We ran r2SCAN+rVV10 on the reaction O-AlMe2* + OH → O-AlMe(OH)* + Me (ligand's substitution by a radical; following O-H* + AlMe3 → O-AlMe2* + CH4; the grafted Al is bonded to one O and one OH of the surface) on α-cristobalite SiO2(101) with 4.9 single silanols per nm² (1.63 nm² cell) and found that its highest occupied level of the slab relative to the vacuum level before the reaction is -6.67 eV, its lowest unoccupied orbital energy of the unreacted slab on the vacuum scale is -1.56 eV and its Δμ⊥ per cell (TS minus unreacted surface, positive toward vacuum) is 0.59 e Å.